N_O near the interface of the SiO2-capped polar faces of GaN, interface 1 between GaN (Ga face, (0001)) and amorphous SiO2, 1.3 Å into the SiO2, mixed site with 1 Ga and 1 Si neighbours / HSE06 hybrid DFT (remark: one site in one model; a metastable level; includes a wider rearrangement of the stack; this method missed its lab check; includes rebonding) / vertical transition level relative to the valence band maximum of GaN, q = +2 → +1 3.13 eV / relaxation energy after the vertical transition from charge +2 to +1 2.30 eV / mass-weighted structural difference between the equilibrium geometries in charge states +2 and +1 18.6 amu^½ Å
V_Al near the interface of coherently strained Al0.25Ga0.75N on GaN(0001), 4.2 Å deep on the Al0.25Ga0.75N side of interface 1 with Ga-polar (0001) GaN, 4 N neighbours / HSE06 hybrid DFT (remark: one site in one model; the defect moves or rebonds away from this site; this method missed its lab check; includes rebonding) / vertical transition level relative to the valence band maximum of GaN, q = +3 → +2 2.09 eV / relaxation energy after the vertical transition from charge +3 to +2 1.19 eV / vertical transition level relative to the valence band maximum of GaN, q = +2 → +3 -0.22 eV / relaxation energy after the vertical transition from charge +2 to +3 1.12 eV / mass-weighted structural difference between the equilibrium geometries in charge states +3 and +2 14.3 amu^½ Å